Calculated properties

We ran HSE on Hf3TaC4 in Cmmm, orthorhombic and found that its frequency of the lowest Γ-point optical mode (negative values denote imaginary frequencies) is 117.3 cm^-1.
When SnGe2Si2 in R3m is calculated with SevenNet-l3i5 (machine-learned potential), the frequency of the lowest Γ-point optical mode (negative values denote imaginary frequencies) is 42.74 cm^-1.